Simulation summary

Formula & Symmetry & Case & Method & Volume [Å³/atom] \\
\hline
TiNbCoAl$_5$ & P4/mmm, no. 123 & - & DFT (PBEsol) & 14.8 \\
ordered Sn$_{0.5}$Si$_{0.5}$HfO$_4$ & Cmmm, no. 65 & - & SG4 & 11.1 \\
InGa$_3$Al$_2$N$_6$ & Pmm2, no. 25 & - & DFT (PBEsol) & 11.7 \\
BaSrMg4As4 & C2/m & - & DFT (PBEsol) & 25.6 \\
NbAuAl & I4mm, no. 107 & - & WC & 16.5 \\
Ca$_2$Pt$_3$Cu & R-3m, no. 166 & - & DFT (PBEsol) & 17.7 \\
Ta$_3$Nb$_2$Rh & P4/mmm, no. 123 & - & r²SCAN+SOC & 17.2 \\
Hf$_2$Ge & I4/mcm, no. 140 & [110] axis strained uniaxially by +1% & DFT (PBEsol) & 18.9 \\